Calculated properties

ordered Sn0.5Si0.5O2, (100)-cut slab, thickness t ≈ 9 Å (ordered-cell indices), Se substitution at the outermost O sites by WC -> EA 4.55 eV
ordered InTe0.5Se0.5 in P6_3mc, #186 by LDA (remark: without LO-TO splitting) -> highest optical phonon frequency at Γ 217 cm-1